{"compound": "hydroxylated (0001) surface of wurtzite ZnO with 5.6 bridging OH groups per nm²", "system": "surface Zn atom (bonded to 3 O, and to F of the adsorbate; 1.4 Å below the adsorbate-free surface's top heavy atom; one of 2 alike) beside reacted NF3 (split into NO (with O from the slab, on O) and 3 × F (on Zn)), coverage = 0.92/nm2", "method": "r2SCAN ΔSCF on r2SCAN+rVV10 geometries", "remark": "its lab check passed, but had no case like this; the slab has an unscreened polarization field; other products may be lower", "screening component of the substrate-referenced zinc 2p3/2 binding-energy shift [eV]": 0.28}